Calculated properties

Crystal & Theory & Result \\
\hline
orthorhombic GeS(100) covered by tetragonal MoSi$_{2}$(001) & r²SCAN+rVV10 & shortest interatomic distance across the interface 2.23 Å; potential step due to the interface dipole 0.51 eV \\
hexagonal CaTa$_{4}$O$_{11}$(11$\bar{2}$0) covered by monoclinic Ni$_{3}$Sn$_{4}$(100) & r²SCAN+rVV10 & shortest interatomic distance across the interface 1.84 Å \\